Computed values

With BEEF-vdW, we obtain for GaNi7As2 in I4/mmm a DOS within ~0.2 eV of E_F of 0.476 states/eV per atom.
With PBEsol, we obtain for a (110) film of TbPd2Sn (about 10 Å thick, with Pb for the outermost Sn) a DOS within ~0.2 eV of E_F of 2.386 states/eV per atom, a spin polarization P close to the Fermi level of -71.96 % and a maximum local spin moment of 5.879 μB.
With PBEsol, we obtain for a (110)-oriented film of Ce4N2Se3 (thickness ≈ 8 Å) a DOS within ~0.2 eV of E_F of 2.995 states/eV per atom, a spin polarization P close to the Fermi level of 87.45 % and a maximum local spin moment of 0.759 μB.
With MS1, we obtain for an ultrathin sheet of MoZrPdSe6 in Cm (layer count 2) a DOS within ~0.2 eV of E_F of 0.260 states/eV per atom.
Calculations on AlIr3V2 in P4/mmm with r2SCAN yield a DOS within ~0.2 eV of E_F of 0.744 states/eV per atom.
With r2SCAN+SOC, we obtain for WMoIrAg in Pmm2 a DOS within ~0.2 eV of E_F of 0.740 states/eV per atom.
With HSE06, we obtain for a (100) slab of Sn5In2 in Immm (8.4 Å thick) a DOS within ~0.2 eV of E_F of 0.386 states/eV per atom.
Calculations on a (0001) slab of NiMn3 in P63/mmc (7.8 Å thick) with mBEEF yield a DOS within ~0.2 eV of E_F of 0.857 states/eV per atom.
Calculations on a (001)-oriented film of PtY2Si (~7 Å thick, indexed on the ordered crystal's axes) with BLYP (remark: doubtful) yield a DOS within ~0.2 eV of E_F of 0.393 states/eV per atom.
Calculations on a (110)-oriented film of NbTi2Sb (~10 Å thick, indexed on the ordered crystal's axes) with HSE06 yield a DOS within ~0.2 eV of E_F of 0.581 states/eV per atom.
With SCAN+rVV10, we obtain for a (100) slab of PtMg2SrSi in I4mm (4.4 Å thick) (remark: doubtful) a DOS within ~0.2 eV of E_F of 0.404 states/eV per atom.
With HSE06, we obtain for a (101) slab of Ga4V2Hf in I4/mmm (12.0 Å thick) a DOS within ~0.2 eV of E_F of 0.366 states/eV per atom.
With r2SCAN, we obtain for Al4Pd5Ta in P4/mmm a DOS within ~0.2 eV of E_F of 0.423 states/eV per atom.
Calculations on a (110) slab of Cu2MoTi3 in P4/mmm (8.9 Å thick) with r2SCAN yield a DOS within ~0.2 eV of E_F of 1.098 states/eV per atom.
With HISS, we obtain for Zr2TiSi2 in P4/mbm a DOS within ~0.2 eV of E_F of 0.587 states/eV per atom.
With r2SCAN, we obtain for a (010) slab of Co3Fe2Mn in Cmmm (8.0 Å thick) a DOS within ~0.2 eV of E_F of 0.615 states/eV per atom, a spin polarization P close to the Fermi level of -45.60 % and a maximum local spin moment of 3.605 μB.
With HSE06, we obtain for a (101) slab of Cu2La2Mg in P4/mbm (5.2 Å thick) a DOS within ~0.2 eV of E_F of 0.723 states/eV per atom.
With r2SCAN, we obtain for the (100) surface of WRhPt in I4mm (6.9 Å film) a DOS within ~0.2 eV of E_F of 0.856 states/eV per atom.
Calculations on a (100)-oriented film of Cu4Mg2Ca (~13 Å thick, indexed on the ordered crystal's axes) with PBEsol yield a DOS within ~0.2 eV of E_F of 0.441 states/eV per atom.
With r2SCAN, we obtain for Hf4GeC2P in P-6m2 a DOS within ~0.2 eV of E_F of 0.291 states/eV per atom.
Calculations on a (10-10) slab of NbNiP2 in P63/mmc (11.6 Å thick) with vdW-DF2 yield a DOS within ~0.2 eV of E_F of 0.549 states/eV per atom.
Calculations on a (11-20) slab of Bi3In4Au3 in P3m1 (6.7 Å thick) with HSE06 (remark: doubtful) yield a DOS within ~0.2 eV of E_F of 0.203 states/eV per atom.
Calculations on RhLaSi2 in P21/m with PBEsol yield a DOS within ~0.2 eV of E_F of 0.616 states/eV per atom, a G_H of 58.89 GPa, a VRH-averaged elastic modulus E of 152.9 GPa, a Voigt-Reuss-Hill Poisson ratio ν_VRH of 0.298, a polycrystalline P-wave velocity of 5.561 km/s and a polycrystalline transverse sound velocity of 2.981 km/s.
Calculations on RhIr2Sc4 in R-3m with LDA yield a DOS within ~0.2 eV of E_F of 0.561 states/eV per atom.
With r2SCAN+rVV10, we obtain for the (100) surface of Rh3Sn in I4/mmm (5.9 Å film) a DOS within ~0.2 eV of E_F of 0.974 states/eV per atom.
With HSE03, we obtain for a (100) slab of GaCu2CaGe in Imm2 (12.0 Å thick) a DOS within ~0.2 eV of E_F of 0.249 states/eV per atom.
Calculations on a (100)-oriented film of Ga2Pt2Ca (thickness: approx. 8 Å, indexing: ordered cell, substitution: Ba for outermost Ca) with HSE06 yield a DOS within ~0.2 eV of E_F of 0.380 states/eV per atom.
Calculations on a (110) slab of Au2Pd2V in I4/mmm (7.8 Å thick) with MS-B86bl yield a DOS within ~0.2 eV of E_F of 0.663 states/eV per atom.
Calculations on a (0001) slab of AgAu3 in P63/mmc (4.8 Å thick) with HSE06 (remark: doubtful) yield a DOS within ~0.2 eV of E_F of 0.176 states/eV per atom.
With vdW-DF3-opt1, we obtain for a (111) slab of Tl3Sr in Pm-3m (14.1 Å thick) a DOS within ~0.2 eV of E_F of 0.650 states/eV per atom.
With r2SCAN, we obtain for a (100) slab of Pd5V2 in C2/c (12.1 Å thick) a DOS within ~0.2 eV of E_F of 0.866 states/eV per atom, a spin polarization P close to the Fermi level of 44.34 % and a maximum local spin moment of 1.817 μB.
Calculations on a (001) slab of VHf2C3 in I4/mmm (13.3 Å thick) with LDA yield a DOS within ~0.2 eV of E_F of 0.330 states/eV per atom.